Calculated properties

crystal	space group	case	method	remark	result
vanadium nitride (VN)	#187	Rh on the N site (Rh_N)	RPBE on r²SCAN geometries	not checked against measurements; may not be converged with the cell's size	Rh impurity formation energy, referenced to bulk Rh and N2 8.26 eV
alpha-alumina	#167	complex formed by Y on the Al site and Ca on the Al site (Y_Al–Ca_Al), most stable geometry for each charge state	hybrid DFT (HSE06)	not checked against measurements	acceptor ionization energy (-1/0) 1.19 eV; d(E_T − E_V)/dp, 0/-1 level 4 meV/GPa; rate of change with pressure of E_C − E_T for the (0/-1) level 47 meV/GPa
c-indium oxide	-	complex formed by Mo on the In site and Mg on the In site (Mo_In–Mg_In), most stable geometry for each charge state	hybrid DFT (HSE06)	not checked against measurements	shift of the defect formation energy on -1.5% hydrostatic volume change, q = +2, Fermi level pinned at the valence band maximum -97 meV; shift of the defect formation energy on +1.5% hydrostatic volume change, q = +2, Fermi level pinned at the valence band maximum 82 meV; strain-induced change in formation energy of the defect in charge state +2 with the Fermi level at the valence band maximum, most favourable orientation, (001) biaxial strain of -2% -108 meV; strain-induced change in formation energy of the defect in charge state +2 with the Fermi level at the valence band maximum, most favourable orientation, (001) biaxial strain of +2% 125 meV; formation energy at -1% strain under [110] uniaxial stress relative to the unstrained crystal, charge state +2, energetically most favourable orientation, Fermi level at the valence band maximum -20 meV; formation energy at +1% strain under [110] uniaxial stress relative to the unstrained crystal, charge state +2, energetically most favourable orientation, Fermi level at the valence band maximum 15 meV
the reaction HCHO* → HCO* + H* on Ru(0001) precovered with 1.3 PhEt per nm²	-	1.59 nm² cell, PhEt: ethylbenzene	optB88-vdW//rev-vdW-DF2	not checked against measurements; an adsorbed state may be short-lived	energy change of the surface reaction, each species adsorbed on its own -0.47 eV
Ge dangling bond backed by Si_2Ge, with added Cl, in the interface region of SiO2 on a strain-relaxed Si0.5Ge0.5(001) substrate	-	0.9 angstroms inside the Si0.5Ge0.5 from interface 1	DFT (r2SCAN)	one site in one model; the site was built around H, so may be tight; a lower structure may be missing; not checked against measurements	defect passivation energy with a reservoir of Cl2 molecules and a mid-gap Fermi level in Si0.5Ge0.5 (negative for an exothermic reaction) -2.00 eV; passivation reaction energy (negative if exothermic) from HCl, releasing 1/2 H2, Fermi level at mid-gap of Si0.5Ge0.5 -1.03 eV
ordered Hf0.5Zr0.5O2	#7	complex formed by Y on the Zr site and Al on the Hf site (Y_Zr–Al_Hf), polar orthorhombic phase, Hf and Zr in alternate (001) planes, charge -1, spin 1/2, about C1 symmetry, nucleus: O with 1 Al at 1.98 Å, 1 Hf at 2.05 Å and 1 Zr at 2.21 Å, 2.47 Å from the atom with the most spin	hybrid DFT (HSE06)	this charge is never the stable one	isotropic ¹⁷O hyperfine constant A_iso -23.4 MHz; ¹⁷O anisotropic hfi parameter (A∥ − a)/2 -18.0 MHz; ¹⁷O NQCC -1.45 MHz; asymmetry parameter of the electric-field-gradient (EFG) tensor 0.41; spin-up minus spin-down electron count in the atom's Voronoi cell 0.105 electrons; s-orbital spin population in the atom's PAW sphere 0.004 electrons
vacant O site near the junction of GeO2 with the (001) surface of Ge	-	depth 2.7 Å in a-GeO2 from interface 1, site with 2 Ge bonds, Fermi level at the Ge valence-band maximum, referenced to O2 molecules	DFT (r2SCAN)	one site in one model; includes a wider rearrangement of the stack; its rebonding leaves an atom further out short of a bond; not converged with the cell's size; not checked against measurements	defect formation energy E_f for q = -2 4.25 eV
H3PO4 attack on a Sc(OH)F(H2O)-NHSc(OH)2(H2O) cluster representing ScN with Sc–N bond rupture in aqueous medium	-	pathway other than the lowest located, new ligand first coordinates at the metal center, 3 additional waters treated explicitly, 1 molar etchant	PBE0-D3(BJ)/SMD//B3LYP-D4	this method missed its lab check; the metal has fewer neighbors than in many solids, so may react far more easily than its film; the metal may hold too few waters; ωB97M-V's barriers on metals are below measured ones; forms with a further bridge, which can be much lower, were left out	effective activation Gibbs energy at 25 °C (maximum rise above the lowest preceding minimum, reactants included) 50.0 kJ/mol
monoclinic zirconia	#14	complex formed by a H interstitial defect and Si on the Zr site (H_i–Si_Zr), charge state 0, total spin 1/2, approximate point group C1	r²SCAN on HSE06 geometries	this charge is never the stable one	total spin-up minus spin-down population of the H atoms 0.22 electrons; total spin-up minus spin-down population of the O atoms 0.35 electrons; total spin-up minus spin-down population of the Si atoms 0.39 electrons; total spin-up minus spin-down population of the Zr atoms 0.04 electrons
AlAs (F-43m) with Te on 1.56% of the As sites (3.4×10²⁰ cm⁻³)	-	periodic array of neutral dopants, at the undoped r2SCAN lattice, no spin-orbit coupling	LAK on r²SCAN geometries	not checked against measurements	ratio of free-electron concentration to dopant concentration 1
complex of SiBr3CH3 with In(CH3)2Br formed when SiBr4 and In(CH3)3 exchange ligands in the gas phase	-	spin-zero state	r²SCAN-D4//ωB97X-D3(BJ)	not checked against measurements	H(298 K) − ΣH(free reactants, 298 K) -149.1 kJ/mol
amorphous-phase GeS2	-	reaction S-S + H2 → S-H + H-S of one molecule with one S-S bond, at one 2.05 Å bond picked for a low transition state and as typical, with the attacked S bonded to 1 S and 1 Ge, and the leaving S to 1 S and 1 Ge at an angle of 100° to the bond	r²SCAN+rVV10	this method missed its lab check on reaction energies; a learned potential made the glass; includes a lasting rearrangement of the glass	ΔG_rxn (25 °C, each gas at 1 bar) -0.02 eV; ΔG_rxn (400 °C, each gas at 1 bar) 0.40 eV; ΔG_rxn (900 °C, each gas at 1 bar) 0.95 eV
PtCl2(CO)2 on Si-terminated PtSi(011) (cell axes b < a < c) pre-covered with 15.8 Si/nm²	-	slab cell with a surface area of 1.58 nm²	optB88-vdW//rev-vdW-DF2	the same calculation in rev-vdW-DF2 missed its lab check on clean surfaces; the surface itself rearranges; an adsorbed state may be short-lived; the search may have missed a lower arrangement of the layer	adsorption energy (negative values indicate binding) -1.69 eV
adsorbate-free Rh (111) facet	-	C atom (in C8H13Pt; bonded to 3 H and Pt; C-Pt 2.02 Å) of the adsorbed product of the step Pt(MeCp)Me3 → Pt(MeCp)Me2* + Me*, surface coverage 1.01 nm⁻²	PBEsol ΔSCF on r²SCAN+rVV10 geometries	not checked against measurements; the product may have lower forms	C 1s binding energy plus the adsorbate-free surface's work function, minus the 1s binding energy of C bonded to 3 H and Pt in gas-phase Pt(MeCp)Me3 -0.78 eV
interstitial-type Ga defect near the boundary of non-crystalline Al2O3 on non-crystalline InGaZn4O7	-	4.7 Å into the amorphous Al2O3 from interface 1, bonded to 5 O at charge +3, bonded to 1 Al + 2 O at charge +1	hybrid DFT (HSE06)	one site in one model	net spin polarization N↑ − N↓ in charge state +1 0.00 Bohr magnetons; distance from the Ga atom to its nearest bonded neighbor, O, in the +1 charge state 1.957 Å; IAO partial charge on Ga (charge state +1) 0.56 e
•N≡Si2Al dangling bond with an added H, near the interface of Si3N4 on polar-face Al0.25Ga0.75N	-	amorphous Si3N4 on Al0.25Ga0.75N(0001) (metal polarity), interface 1, 1.1 Å into the Si3N4	DFT (r2SCAN)	one site in one model; a lower structure may be missing; not checked against measurements	energy gained by binding H, relative to interstitial H 5.7 Å into a-Si3N4, for E_F at the centre of the Al0.25Ga0.75N gap 1.21 eV
intermediate in the aqueous cleavage of the Si-N bond of Si(OH)F2-NHSiH3 (a cluster model of silicon nitride) by HF with HCl	-	3 further explicit waters, etchant at 1 mol/L, its parts already together, associative path; at this point: adduct	ωB97M-V/SMD//B3LYP-D4	-	Si-N WBO (bond to leaving group) 0.46; intrinsic atomic orbital partial charge on the central silicon atom 2.02 e; IAO atomic charge on the departing N atom -0.94 e
OH/H-terminated Si(100)-(2×1) (one of each per dimer, all OH on the same side of the dimer row)	-	band of the bend of OH bonded to Si (mixed with the Si-O stretch of OH bonded to Si; 2 modes per cell) at the reacting site before the step O-H* + Hf(NEtMe)4 → O-Hf(NEtMe)3* + HNEtMe, 1.2 nm² per periodic cell	DFT (PBEsol)	not checked against measurements; rough, from few k-points	IR band intensity per simulation cell (sum over both field directions parallel to the surface) 220 km/mol
pristine Si0.5Ge0.5(100) with buckled dimers in a p(2×2) arrangement	-	surface Ge atom (bonded to 2 Si and Ge, and to Si of the adsorbate; 0.4 Å below the adsorbate-free surface's top heavy atom) beside reacted trisilylamine (split into SiH3 (on Ge) and H6NSi2 (on Si)), surface coverage 0.82 nm⁻²	PBEsol ΔSCF on r²SCAN+rVV10 geometries	its lab check passed, but had no case like this; one random arrangement of the alloy; a 3p hole stands in for the 3d one; other products may be lower	Ge 3d5/2 BE (vs. E_vac of the adsorbate-free surface, one-point calibration to experiment) 34.00 eV; E_B(Ge 3d5/2) − E_B(substrate Ge 3d5/2) 0.08 eV
Ge(100)-(2×1):Cl (one Cl per dimer atom) with 6.3 O per nm² adsorbed	-	reaction O(g) → O(surface), 1.28 nm² slab cell	r²SCAN+rVV10	this method missed its lab check on metals; a rebuilt layer, which a real surface needn't reach	average reaction energy from zero to this coverage -5.36 eV
4H-silicon carbide	#186	complex formed by a vacancy on the C sublattice and Sc on the Si site (V_C–Sc_Si), at the h site of C and the k site of Si, spin moment 0 μB in charge state +1 and 1 μB in charge state 0	hybrid DFT (HSE06)	-	donor level (0/+1) above E_v 1.54 eV; donor ionization energy (0/+1) 1.60 eV
aluminum nitride (AlN)	-	Cd on the Al site (Cd_Al), charge +1, spin 1, about C1 symmetry, nucleus: Al with 4 N at 1.87 to 1.91 Å, 1.91 Å from the atom with the most spin	PBEsol on HSE06 geometries	-	²⁷Al quadrupolar coupling constant 4.37 MHz; spin-up minus spin-down electron count in the atom's Voronoi cell 0.000 electrons
TaN	P-62m	B trapped at a vacancy of N	r²SCAN+rVV10 on rescaled r²SCAN geometries	not checked against measurements	common logarithm of the vacancy content per matrix atom that puts half of the B in B–vacancy complexes at 100 °C -63.9; common logarithm of the vacancy content per matrix atom that puts half of the B in B–vacancy complexes at 400 °C -35.2; common logarithm of the vacancy content per matrix atom that puts half of the B in B–vacancy complexes at 800 °C -21.8
zinc-blende GaP	F-43m	Te on P's site next to interstitial H, charge +1, spin 1/2, about Cs symmetry, nucleus: Ga with 4 P at 2.34 to 2.38 Å and 1 H at 2.56 Å, 3.92 Å from the atom with the most spin, mean of 2 alike	DD-PBE0 on HSE06 geometries	this charge is never the stable one	spin-up minus spin-down electron count in the atom's Voronoi cell 0.033 electrons